First-principles data

Y,Nb-codoped polar orthorhombic HfO₂ (Pca2₁) with 3.12% Y and 3.12% Nb on the cation sites, stress-free, one quasi-random Hf30YNbO64 cell; DFT-PBEsol (remark: not checked against measurements); Hill bulk modulus, B_H: 216 GPa; G_VRH: 111 GPa
polar orthorhombic (Pca21) HfO2 with Y on 12.5% of the cation sites and compensating vacancies on 3.12% of the O sites, with the dopants filling adjacent cation planes in turn, normal to the polar phase's c axis, stress-free, Hf28Y4O62 cell; DFT-HSE06 (remark: not checked against measurements; a more distorted form of the stress-free polar phase is lower); Hill bulk modulus, B_H: 209 GPa; G_VRH: 103 GPa
polar orthorhombic (Pca21) ZrO2 with Sc on 6.25% of the cation sites, compensating vacancies on 1.56% of the O sites and uncompensated vacancies on 1.56% of the O sites, stress-free, one quasi-random Zr30Sc2O62 cell; DFT (LDA) (remark: not checked against measurements); Hill bulk modulus, B_H: 219 GPa; G_VRH: 100 GPa
Y,V-codoped polar orthorhombic ZrO₂ (Pca2₁) with 3.12% Y and 3.12% V on the cation sites, stress-free, one quasi-random Zr30YVO64 cell; r2SCAN+rVV10 (remark: not checked against measurements); Hill bulk modulus, B_H: 192 GPa; G_VRH: 99 GPa
polar o-ZrO₂ with 6.25% of the cations replaced by C, stress-free, one quasi-random Zr30C2O64 cell; DFT (LDA) (remark: not checked against measurements); Hill bulk modulus, B_H: 210 GPa; G_VRH: 95 GPa
polar orthorhombic (Pca21) HfO2 with Al on 12.5% of the cation sites and compensating vacancies on 3.12% of the O sites, with the dopants filling adjacent cation planes in turn, normal to the polar phase's a axis, stress-free, Hf28Al4O62 cell; DFT-PBEsol (remark: not checked against measurements; uncertain, as one strain is very soft); Hill bulk modulus, B_H: 171 GPa; G_VRH: 83 GPa
Hf₀.₅Zr₀.₅O₂ in the polar orthorhombic Pca2_1 structure with La replacing 12.5% and Ce replacing 6.25% of the cations, charge-balanced by vacancies on 3.12% of the O sites, stress-free, one quasi-random Hf13Zr13La4Ce2O62 cell; DFT-PBEsol (remark: not checked against measurements; the polar phase is strongly distorted); Hill bulk modulus, B_H: 198 GPa; G_VRH: 84 GPa
Lu-doped monoclinic ZrO₂ (P21/c) with Lu on 18.8% of cation sites and charge-compensating vacancies on 4.69% of O sites, stress-free, one quasi-random Zr26Lu6O61 cell; r2SCAN+rVV10 (remark: not checked against measurements; the monoclinic phase is strongly distorted); Hill bulk modulus, B_H: 161 GPa; G_VRH: 75 GPa
polar orthorhombic (Pca21) Hf0.5Zr0.5O2 with Ga on 3.12% of the cation sites and Ta on 3.12% of the cation sites, stress-free, one quasi-random Hf15Zr15GaTaO64 cell; DFT-PBEsol (remark: not checked against measurements); Hill bulk modulus, B_H: 205 GPa; G_VRH: 104 GPa
P21/c-phase Hf₀.₅Zr₀.₅O₂ with 6.25% of cation sites Al, 6.25% of cation sites Y and 3.12% of O sites vacant to compensate charge, stress-free, one quasi-random Hf14Zr14Al2Y2O62 cell; r2SCAN+rVV10 (remark: not checked against measurements); Hill bulk modulus, B_H: 174 GPa; G_VRH: 88 GPa
ZrO₂ in the polar orthorhombic Pca2_1 structure with Gd replacing 12.5% and Ge replacing 6.25% of the cations, charge-balanced by vacancies on 3.12% of the O sites, stress-free, one quasi-random Zr26Gd4Ge2O62 cell; DFT-PBEsol (remark: not checked against measurements; the polar phase is strongly distorted); Hill bulk modulus, B_H: 179 GPa; G_VRH: 76 GPa
P21/c-phase Hf₀.₅Zr₀.₅O₂ with 6.25% of the cation sites taken by Gd and 3.12% of the anion sites taken by F, stress-free, one quasi-random Hf15Zr15Gd2O62F2 cell; r2SCAN+rVV10 (remark: not checked against measurements); Hill bulk modulus, B_H: 174 GPa; G_VRH: 93 GPa
polar o-ZrO₂ with 3.12% of the cations replaced by Ti, stress-free, one quasi-random Zr31TiO64 cell; DFT-HSE06 (remark: not checked against measurements); Hill bulk modulus, B_H: 191 GPa; G_VRH: 105 GPa
charge-compensated Mo-doped polar orthorhombic ZrO₂ (Pca2_1) with Mo on 6.25% and vacancies on 3.12% of the cation sites, stress-free, one quasi-random Zr29Mo2O64 cell; DFT-PBEsol (remark: not checked against measurements); Hill bulk modulus, B_H: 166 GPa; G_VRH: 90 GPa
P21/c-phase ZrO₂ with 6.25% of cation sites Al, 6.25% of cation sites Ga and 3.12% of O sites vacant to compensate charge, stress-free, one quasi-random Zr28Al2Ga2O62 cell; r2SCAN+rVV10 (remark: not checked against measurements); Hill bulk modulus, B_H: 198 GPa; G_VRH: 86 GPa
tetragonal P42/nmc ZrO₂ with Ba substituting 6.25% of the cation sites and charge-compensating vacancies on 3.12% of the O sites, stress-free, one quasi-random Zr30Ba2O62 cell; r2SCAN+rVV10 (remark: not checked against measurements; the tetragonal cell is distorted, and is tetragonal only on average); Hill bulk modulus, B_H: 148 GPa; G_VRH: 47 GPa
polar Pca2₁ phase of Hf₀.₅Zr₀.₅O₂ with 6.25 cat.% Ga and F on 3.12% of anion sites, stress-free, one quasi-random Hf15Zr15Ga2O62F2 cell; DFT-r2SCAN (remark: not checked against measurements); Hill bulk modulus, B_H: 193 GPa; G_VRH: 99 GPa
Lu-Ta co-doped m-ZrO₂ (P21/c), 6.25 cat% Lu and 6.25 cat% Ta, stress-free, one quasi-random Zr28Lu2Ta2O64 cell; r2SCAN+rVV10 (remark: not checked against measurements); Hill bulk modulus, B_H: 166 GPa; G_VRH: 92 GPa
Hf₀.₅Zr₀.₅O₂ in the polar orthorhombic Pca2_1 structure with Ga replacing 6.25% and Sc replacing 6.25% of the cations, charge-balanced by vacancies on 3.12% of the O sites, stress-free, one quasi-random Hf14Zr14Ga2Sc2O62 cell; DFT-PBEsol (remark: not checked against measurements; a more distorted form of the stress-free polar phase is lower); Hill bulk modulus, B_H: 187 GPa; G_VRH: 85 GPa
Gd,Ta-codoped polar orthorhombic HfO₂ (Pca2₁) with 6.25% Gd and 6.25% Ta on the cation sites, stress-free, one quasi-random Hf28Gd2Ta2O64 cell; DFT (LDA) (remark: not checked against measurements); Hill bulk modulus, B_H: 232 GPa; G_VRH: 115 GPa
polar Pca2₁ phase of ZrO₂ with 3.12 cat.% La and F on 1.56% of anion sites, stress-free, one quasi-random Zr31LaO63F cell; r2SCAN+rVV10 (remark: not checked against measurements); Hill bulk modulus, B_H: 205 GPa; G_VRH: 104 GPa
Ge-doped, O-deficient polar orthorhombic Pca2_1 ZrO₂ with Ge on 3.12% of cation sites and uncompensated vacancies on 3.12% of O sites, stress-free, one quasi-random Zr31GeO62 cell; r2SCAN+rVV10 (remark: not checked against measurements); Hill bulk modulus, B_H: 194 GPa; G_VRH: 99 GPa
anion-doped polar o-Hf₀.₅Zr₀.₅O₂ with 9.38% of the anion sites occupied by N and 4.69% of the O sites vacant as charge compensation, stress-free, one quasi-random Hf16Zr16O55N6 cell; DFT-r2SCAN (remark: not checked against measurements; a more distorted form of the stress-free polar phase is lower); Hill bulk modulus, B_H: 218 GPa; G_VRH: 96 GPa
Sc-doped polar orthorhombic HfO₂ (Pca2₁) with Sc on 18.8% of cation sites and charge-compensating vacancies on 4.69% of O sites, stress-free, one quasi-random Hf26Sc6O61 cell; DFT-PBEsol (remark: not checked against measurements; the polar phase is strongly distorted; a more distorted form of the stress-free polar phase is lower); Hill bulk modulus, B_H: 192 GPa; G_VRH: 82 GPa
P21/c-phase Hf₀.₅Zr₀.₅O₂ with 3.12% of cation sites Y, 3.12% of cation sites Sc and 1.56% of O sites vacant to compensate charge, stress-free, one quasi-random Hf15Zr15YScO63 cell; r2SCAN+rVV10 (remark: not checked against measurements); Hill bulk modulus, B_H: 179 GPa; G_VRH: 96 GPa
monoclinic P21/c phase of HfO₂ with 50% of its cations replaced by Zr plane by plane in adjacent cation planes normal to a of the polar phase, stress-free, Hf16Zr16O64 cell; r2SCAN+rVV10 (remark: not checked against measurements); Hill bulk modulus, B_H: 180 GPa; G_VRH: 99 GPa
ZrO₂ in the polar orthorhombic Pca2_1 structure with Al replacing 6.25% and Si replacing 3.12% of the cations, charge-balanced by vacancies on 1.56% of the O sites, stress-free, one quasi-random Zr29Al2SiO63 cell; DFT-HSE06 (remark: not checked against measurements; the polar phase is strongly distorted); Hill bulk modulus, B_H: 182 GPa; G_VRH: 72 GPa
Al,Ta-codoped polar orthorhombic HfO₂ (Pca2₁) with 3.12% Al and 3.12% Ta on the cation sites, stress-free, one quasi-random Hf30AlTaO64 cell; DFT-PBEsol (remark: not checked against measurements); Hill bulk modulus, B_H: 212 GPa; G_VRH: 110 GPa
tetragonal (P42/nmc) ZrO2 with Ba on 9.38% of the cation sites and compensating vacancies on 4.69% of the O sites, stress-free, one quasi-random Zr29Ba3O61 cell; r2SCAN+rVV10 (remark: not checked against measurements; the tetragonal cell is distorted, and is tetragonal only on average); Hill bulk modulus, B_H: 203 GPa; G_VRH: 74 GPa
ZrO₂ in the polar orthorhombic Pca2_1 structure with Gd replacing 6.25% and Sc replacing 6.25% of the cations, charge-balanced by vacancies on 3.12% of the O sites, stress-free, one quasi-random Zr28Gd2Sc2O62 cell; DFT-HSE06 (remark: not checked against measurements; a more distorted form of the stress-free polar phase is lower); Hill bulk modulus, B_H: 200 GPa; G_VRH: 91 GPa
Al,Nb-codoped polar orthorhombic HfO₂ (Pca2₁) with 12.5% Al and 12.5% Nb on the cation sites, stress-free, one quasi-random Hf24Al4Nb4O64 cell; DFT (LDA) (remark: not checked against measurements; uncertain, as one strain is very soft); Hill bulk modulus, B_H: 188 GPa; G_VRH: 97 GPa
polar orthorhombic (Pca21) Hf0.5Zr0.5O2 with Ce on 18.8% of the cation sites, stress-free, one quasi-random Hf13Zr13Ce6O64 cell; DFT-PBEsol (remark: not checked against measurements); Hill bulk modulus, B_H: 211 GPa; G_VRH: 92 GPa